Computed values

When Al replacing In in bixbyite indium sesquioxide (charge +1, spin 1/2, on the In site with 6 O at a mean 2.19 Å, about C2 symmetry, nucleus: In with 6 O at 2.16 to 2.33 Å, 2.33 Å from the atom with the most spin, mean of 2 alike) is calculated with PBEsol on HSE06 geometries (remark: the isotropic part lacks core polarization), the indium-115 isotropic HFC constant is -37.8 MHz and the axial component of the ¹¹⁵In hyperfine tensor, (A∥ − a_iso)/2 is -1.30 MHz.

We ran PBEsol on HSE06 geometries on Ir replacing Ga in indium gallium zinc oxide (InGaZnO₄) (space group P2/m) (Ga and Zn ordered in rows, charge +3, spin 1/2, about Cs symmetry, nucleus: In with 6 O at 2.15 to 2.23 Å, 4.87 Å from the atom with the most spin) (remark: the isotropic part lacks core polarization) and found that its indium-115 isotropic HFC constant is -12.8 MHz and its axial component of the ¹¹⁵In hyperfine tensor, (A∥ − a_iso)/2 is -0.35 MHz.